{"formula": "amorphous InGaZnO4 (cooled at 3 K/ps)", "case": "O atom (bonded to 3 In; 3.87 Å from the defect) at interstitial H (charge -1; as H on metal; nearest metals Ga at 1.6 Å, Zn at 1.8 Å, Zn at 2.5 Å, Ga at 2.6 Å and Zn at 2.7 Å)", "xc": "DFT (r2SCAN)", "remark": "not checked against measurements; a learned potential made the glass; usually not the lowest form at this charge; without the cell's charged background, about 0.2 eV higher per unit of positive charge; with the core hole its sign may differ", "O 1s binding energy shift without final-state effects, relative to the O average in the defect-free film [eV]": -0.64, "initial-state chemical shift of the O 1s XPS binding energy from the same atom's defect-free value [eV]": 0.08}